DFT results

ordered In0.75Al0.25As (P-43m), Cu_In center, atomically ordered alloy | HSE06 hybrid DFT (remark: this method missed its lab check) | highest stable charge: 0.00 e | lowest stable charge: -2 e